DFT results

LiBiS2 (R-3m), +1.5% biaxial strain in the (0001) plane / HSE / calculated E_g (direct): 1.955 eV